Within r²SCAN + SOC, tetragonal VPd9Zn2 [P4/mmm, #123] is found to have a magnetocrystalline anisotropy constant of -0.024 MJ/m³ and a magneto-crystalline anisotropy energy E_MCA of -0.026 meV per magnetic atom. Within DFT-r2SCAN, rhombohedral BaAl3Br12 [R3c, #161] is found to have a T_MFA of 35 K, a Weiss constant θ of 32 K, an energy span of the magnon dispersion of 205 meV, a stiffness constant D in the magnon dispersion E = Dq² of 334 meV Å² and a micromagnetic exchange constant of 0.20 pJ/m. orthorhombic ErNiGe3 [Cmmm, #65] was studied in DFT-r2SCAN, where its universal elastic anisotropy (AU) equals 0.43. tetragonal Ni6CuAl [P4/mmm, #123] was studied in r²SCAN + SOC, where its magnetocrystalline anisotropy constant equals 0.085 MJ/m³, its magneto-crystalline anisotropy energy E_MCA equals 0.0076 meV per magnetic atom, its magnetic anisotropy field HK equals 0.54 T, its magnetic hardness parameter equals 0.82 and its theoretical (BH)_max equals 31 kJ/m³. Within r²SCAN with HSE06 band edges, Ga on Si's site in α-quartz SiO2 [P3221] (in the growth that favours it most) (remark: further charges may be stable) is found to have a ΔHf (EF = E_VBM + Eg/2) of 0.69 eV. Within DFT-HSE06, triclinic Fe(O2)F2 [P-1, #2] is found to have a calculated band-gap energy of 2.92 eV. Within DFT-r2SCAN, orthorhombic NiRu2Pt [Pmma, #51] is found to have an electric field gradient (EFG) Vzz at platinum nuclei of 3.67 ×10²¹ V/m² and a Pt quadrupolar asymmetry parameter ηQ of 0.05. Within DFT-r2SCAN, ZrRhAu [I4mm] is found to have an electric field gradient (EFG) Vzz at gold nuclei of -23.8 ×10²¹ V/m², an Au quadrupolar asymmetry parameter ηQ of 0.00, an abs(CQ) for Au of 315 MHz and a highest pure quadrupole resonance frequency of gold of 157 MHz. Within r²SCAN with HSE06 band edges, Sn on Y's site in YSnF7 [P21/c] (in the growth that favours it most) is found to have a ΔHf (EF = E_VBM + Eg/2) of -0.54 eV. Within r²SCAN + SOC, Ni14RhGe [Amm2] is found to have a magnetocrystalline anisotropy constant of 0.42 MJ/m³, a magneto-crystalline anisotropy energy E_MCA of 0.031 meV per magnetic atom, a magnetic anisotropy field HK of 1.6 T, a magnetic hardness parameter of 1.08 and a theoretical (BH)_max of 89 kJ/m³. Within r²SCAN+rVV10 with HSE06 band edges, PtSeS on BiOBr is found to have a CBO (PtSeS − BiOBr) of 0.309 eV. Within DFT-r2SCAN, trigonal SrMgAu2Si2 [P-3m1, #164] is found to have an electric field gradient (EFG) Vzz at gold nuclei of 29.6 ×10²¹ V/m², an Au quadrupolar asymmetry parameter ηQ of 0.00, an abs(CQ) for Au of 392 MHz and a highest pure quadrupole resonance frequency of gold of 196 MHz. the hafnium disilicide/AlGaAs2(001) metal-semiconductor junction was studied in DFT-r2SCAN, where its interface energy per unit area equals -0.04 J/m². Within DFT-r2SCAN, tetragonal MgCo2In5 [P42/m, #84] is found to have a stiffness constant D in the magnon dispersion E = Dq² of 851 meV Å² and a micromagnetic exchange constant of 2.1 pJ/m. Within DFT-r2SCAN, triclinic RbPt(SO4)2 [P-1, #2] is found to have a mean onsite force constant of the rubidium atoms of 28 N/m, a mean onsite force constant of the platinum atoms of 473 N/m, a mean onsite force constant of the sulfur atoms of 1126 N/m and a mean onsite force constant of the oxygen atoms of 361 N/m. the hexagonal hafnium diboride (0001)/trigonal SrMg2Bi2(0001) interface was studied in r²SCAN+rVV10 with HSE06 band edges (remark: this method failed a lab check: a barrier's change between two metals on one substrate), where its ΦBp equals 0.68 eV. Within r²SCAN + SOC, conduction electrons in monoclinic BiTeSe3 [P21/m, #11] (remark: The undoped crystal's own electrons and holes change the coefficient by 10 μV/K or more up to 10²¹ per cm³ at 300 K, up to 10²¹ at 600 K and up to 10²¹ at 900 K, and the second set's often at heavier doping and lower temperature too. Those values hang on the overlap, and on giving electrons and holes the same relaxation time. r2SCAN can close a real gap. HSE06 gives these bands no gap) is found to have a S (600 K, doping 1e+18 cm⁻³) of 0 uV/K, a S (600 K, doping 1e+19 cm⁻³) of 0 uV/K, a S (600 K, doping 1e+20 cm⁻³) of -1 uV/K and a S (600 K, doping 1e+21 cm⁻³) of -3 uV/K. The O self-interstitial (O_i) in natrotantite (Na2Ta4O11) (in the growth limit that most favours this defect) was studied in r²SCAN with HSE06 band edges (remark: further charges may be stable), where its defect formation energy at the valence band maximum (q = +3) equals -0.83 eV and its defect formation energy at the valence band maximum (q = +2) equals -0.12 eV. rhombohedral Ra2AmTaO6 [R-3, #148] was studied in DFT-r2SCAN, where its volume equals 16.2 Å3/atom. Within r²SCAN + SOC, AlCrO3 [R-3] is found to have a magnetocrystalline anisotropy constant of 0.079 MJ/m³ and a magneto-crystalline anisotropy energy E_MCA of 0.023 meV per magnetic atom. The H interstitial (H_i) in rhombohedral zinc hexafluorotitanate [R-3, #148] was studied in DD-RSH-CAM, where its (0/1+) level's depth below the conduction band minimum equals 2.40 eV and its (1-/0) level's depth below the conduction band minimum equals 0.81 eV. P4mm BaTiO3(110) on R-3m SrCN2(01-12) was studied in r²SCAN+rVV10, where its interface dipole potential equals 1.31 eV. A Cr atom occupying a Sc lattice site (CrSc) in monoclinic YSc5N6 [C2/m, #12] (Wyckoff site 4h, x = 0, y = 0.17, z = 0.5) was studied in r²SCAN with HSE06 band edges, where its zero-phonon line for electron capture in charge state +1 equals 0.79 eV, its reorganisation energy λ for electron capture by a centre of charge +1 equals 0.53 eV, its average vibrational quantum for electron capture by a centre of charge +1 equals 58 meV, its S (Huang–Rhys, lower bound) for e⁻ capture at q = +1 equals 9.1 and its classical electron capture barrier for charge state +1 equals 0.03 eV. Within GW (G0W0 from r²SCAN), monoclinic Rb2PaF7 [C2/c, #15] is found to have a calculated Eg (direct) of 8.28 eV, a calculated electronic band gap Eg with SOC included of 7.93 eV and a calculated smallest same-k valence-to-conduction gap with SOC of 7.93 eV. Within a learned potential, glassy AsSbSe (atomic ratio As:Sb:Se = 12:23:65) (remark: the network and its density may be an artifact of the potential) is found to have an average CN of 2.474. Within HSE06 + SOC, tetragonal BPSe4 [I-4, #82] is found to have an intrinsic c-axis thermopower at 900 K of 138 uV/K. Within r²SCAN with HSE06 band edges, a K atom occupying a Ba lattice site (KBa) in monoclinic Ba2SrWO6 [C2/m, #12] (in the growth limit that most favours this defect) is found to have a ΔHf (EF = E_VBM + Eg/2) of 0.00 eV. Within r²SCAN+rVV10, copper(100)/bismuth selenide monolayer (remark: the sheet didn't stay whole) is found to have an E_vac(with sheet) − E_vac(without sheet) of 0.260 eV. Within r²SCAN + SOC, monoclinic VTc2O8 [C2/m, #12] is found to have an orbital moment μL of V for spins parallel to [−0.10 0 1] of -0.042 Bohr magnetons and an orbital moment μL of Tc for spins parallel to [−0.10 0 1] of -0.005 Bohr magnetons. tetragonal aluminum monoxycarbide [I-42d, #122] was studied in DFT-r2SCAN (remark: signs depend on the cell's orientation), where its optical-phonon contribution to the Pockels tensor element r41 equals -0.81 pm/V and its optical-phonon contribution to the Pockels tensor element r63 equals -0.63 pm/V. monoclinic Cs2Hg2NiBr8 [C2/m, #12] was studied in r²SCAN+U+rVV10, where its largest magnetic moment from the spin density integrated over an atomic sphere equals 1.66 Bohr magnetons. monoclinic C18H12Br2S4 [P21/c, #14] was studied in r²SCAN+rVV10 shifted to the HSE06 gap, where its ideal solar conversion efficiency of a 0.5 micron thick PV cell without phonon-assisted absorption equals 8.3 %.